Calculations on Co2AlSi2 in P-3m1, trigonal with DFT-r2SCAN yield an ε″ (interband, 3 eV) of 10 and an ε″ (interband, 5 eV) of 9.6.